First-principles data

## Al2Cu3, film with its surfaces parallel to the (001) planes, film thickness ~8 Å, {210}-oriented with respect to the parent cubic axes, Zn in place of the outermost Al
DFT (PBEsol) results
density of states within about 0.2 eV of the Fermi level: 0.365 states/eV per atom

## In2PSb (R-3m)
r2SCAN meta-GGA results
density of states within about 0.2 eV of the Fermi level: 0.452 states/eV per atom
mean Fermi velocity: 8.059 10⁵ m/s

## rutile VO2 (P42/mnm), (100) surface, 6.9 Å film
DFT (PBE) results
density of states within about 0.2 eV of the Fermi level: 0.414 states/eV per atom
spin polarisation near the Fermi level: 95.86 %
largest spin moment on one atom: 1.099 μB

## Al2NiRu, film with its surfaces parallel to the (110) planes, thickness ~10 Å, Si replacing the outermost Al atoms
DFT (PBE) results
density of states within about 0.2 eV of the Fermi level: 0.325 states/eV per atom

## trigonal PtCrTe2(11-20) (P-3m1), t_film = 8.3 Å
DFT-LDA results
density of states within about 0.2 eV of the Fermi level: 0.696 states/eV per atom
largest spin moment on one atom: 2.904 μB

## cubic NiSi2 (nickel disilicide) (Fm-3m), (111) surface, t_film = 15.6 Å
DFT (PBE) results
density of states within about 0.2 eV of the Fermi level: 0.326 states/eV per atom

## rhombohedral NiMnTe2(11-20) (R-3m), t_film = 3.8 Å
DFT-LDA results
remark: doubtful
density of states within about 0.2 eV of the Fermi level: 0.789 states/eV per atom
spin polarisation near the Fermi level: 74.83 %
largest spin moment on one atom: 4.261 μB

## hcp nickel(11-20), t_film = 3.7 Å
DFT (PBE) results
remark: doubtful
density of states within about 0.2 eV of the Fermi level: 1.566 states/eV per atom